Computed values

crystal; space group; method; result; observed
RbCsO; C2/m; r2SCAN+rVV10; "density 4.35 g/cm³; cohesive energy 2.62 eV/atom"; -
CdCl2-type NiBr2; R-3m; r2SCAN+rVV10; "density 4.77 g/cm³; cohesive energy 3.30 eV/atom"; density 5.1 g/cm³, cohesive energy 2.96 eV per atom (heats of formation)
AgLaOTe; P4/nmm; r2SCAN+rVV10; energy of formation -2.13 eV/atom; -
NaMoF4; P21/c; r2SCAN+U; net moment 0.00 μB/atom; -